Computed values

[a mean-field microkinetic model on r2SCAN+rVV10//rev-vdW-DF2 (worse than guessing on published processes)] thermal ALD of Cu on the (111) face of Cu from [Cu(iPr-amd)]2 (first half-cycle) and H2 (second half-cycle), doses: 10 Pa for 2 s then 100 Pa for 10 s, with 5 s purges, iPr-amd: N,N'-diisopropylacetamidinate (remark: this model missed its lab check; the precursor already loosens a ligand as it lands; the model has no sink for the precursor's carbon, so any that stays limits growth; unlimited, CVD-like growth from an endless supply of gas): net Cu growth per cycle (100 °C) = 16 atoms/nm², net Cu growth per cycle (200 °C) = 6000 atoms/nm²